* Rb2PtI2Cl4 in I4/mmm, no. 139: r2SCAN+rVV10 electron density of states mass 0.45 m_e, effective density of conduction states at 300 K 7.6e+18 per cm³, distance to the next conduction band 1.08 eV, hole mass 1.3 m_e, hole density of states mass 3.3 m_e, effective density of valence states at 300 K 1.5e+20 per cm³
* HgIn2UI6 in P1, no. 1: r2SCAN+U electron density of states mass 13 m_e, effective density of conduction states at 300 K 1.2e+21 per cm³, distance to the next conduction band of its spin 0.25 eV, hole mass 1.6 m_e, hole density of states mass 2.6 m_e, effective density of valence states at 300 K 1e+20 per cm³
* CaSnVO5 in C2/c: r2SCAN+U electron density of states mass 6.7 m_e, effective density of conduction states at 300 K 4.4e+20 per cm³, distance to the next conduction band of its spin 0.71 eV, hole mass 7.0 m_e, hole density of states mass 9.0 m_e, effective density of valence states at 300 K 6.7e+20 per cm³
* Ca2FeAlO5 in Pnma: r2SCAN+U electron density of states mass 23 m_e, effective density of conduction states at 300 K 2.7e+21 per cm³, distance to the next conduction band of its spin 0.00 eV, hole mass 1.3 m_e, hole density of states mass 2.9 m_e, effective density of valence states at 300 K 1.3e+20 per cm³
* AgIn2SbTe2 in I-4m2, no. 119: r2SCAN+rVV10 electron density of states mass 0.028 m_e, effective density of conduction states at 300 K 1.1e+17 per cm³, distance to the next conduction band 1.52 eV, hole mass 0.40 m_e, hole density of states mass 0.92 m_e, effective density of valence states at 300 K 2.2e+19 per cm³
* Ba2ScMoO6 in I4/mmm, no. 139: r2SCAN+U electron density of states mass 1.9 m_e, effective density of conduction states at 300 K 6.6e+19 per cm³, distance to the next conduction band of its spin 0.17 eV, hole mass 3.5 m_e, hole density of states mass 3.9 m_e, effective density of valence states at 300 K 1.9e+20 per cm³
* Li2AgSiF8 in Cmmm, no. 65: r²SCAN electron density of states mass 17 m_e, effective density of conduction states at 300 K 1.7e+21 per cm³, distance to the next conduction band of its spin 4.51 eV, hole mass 3.3 m_e, hole density of states mass 13 m_e, effective density of valence states at 300 K 1.1e+21 per cm³
* TlCu2ICl2 in P2_1/m, no. 11: r2SCAN+rVV10 electron density of states mass 0.46 m_e, effective density of conduction states at 300 K 7.9e+18 per cm³, distance to the next conduction band 0.90 eV, hole mass 3.8 m_e, hole density of states mass 5.7 m_e, effective density of valence states at 300 K 3.4e+20 per cm³
* CsHgIBr2 in P21/m: r2SCAN+rVV10 electron density of states mass 0.50 m_e, effective density of conduction states at 300 K 9e+18 per cm³, distance to the next conduction band 0.41 eV, hole mass 1.5 m_e, hole density of states mass 3.0 m_e, effective density of valence states at 300 K 1.3e+20 per cm³
* SrTiO3 in Imma: r²SCAN electron density of states mass 2.3 m_e, effective density of conduction states at 300 K 8.6e+19 per cm³, distance to the next conduction band 0.00 eV, hole mass 1.9 m_e, hole density of states mass 4.8 m_e, effective density of valence states at 300 K 2.6e+20 per cm³
* CuPS3 in P4_2/mnm, no. 136: r²SCAN electron density of states mass 4.4 m_e, effective density of conduction states at 300 K 2.4e+20 per cm³, distance to the next conduction band 0.00 eV, hole mass 1.9 m_e, hole density of states mass 4.2 m_e, effective density of valence states at 300 K 2.2e+20 per cm³
* C12H10CdN2O4 in I4_122, no. 98: r2SCAN+rVV10 electron density of states mass 2.2 m_e, effective density of conduction states at 300 K 8.4e+19 per cm³, distance to the next conduction band 0.05 eV, hole mass 4.4 m_e, hole density of states mass 4.8 m_e, effective density of valence states at 300 K 2.7e+20 per cm³
* Ca3SF3 in R-3, no. 148: r²SCAN electron density of states mass 2.2 m_e, effective density of conduction states at 300 K 8.3e+19 per cm³, distance to the next conduction band 0.34 eV, hole mass 5.7 m_e, hole density of states mass 14 m_e, effective density of valence states at 300 K 1.3e+21 per cm³
* Tm(HCO2)3 (thulium formate) in R3m, no. 160: r²SCAN electron density of states mass 2.1 m_e, effective density of conduction states at 300 K 7.5e+19 per cm³, distance to the next conduction band 0.00 eV, hole mass 2.0 m_e, hole density of states mass 11 m_e, effective density of valence states at 300 K 8.8e+20 per cm³
* RbK2As in Fm-3m, no. 225: r2SCAN+rVV10 electron density of states mass 0.17 m_e, effective density of conduction states at 300 K 1.8e+18 per cm³, distance to the next conduction band 1.55 eV, hole mass 1.7 m_e, hole density of states mass 12 m_e, effective density of valence states at 300 K 1e+21 per cm³
* PbCoOsO6 in P312, no. 149: r2SCAN+U electron density of states mass 3.3 m_e, effective density of conduction states at 300 K 1.5e+20 per cm³, distance to the next conduction band of its spin 0.37 eV, hole mass 7.0 m_e, hole density of states mass 3.9 m_e, effective density of valence states at 300 K 1.9e+20 per cm³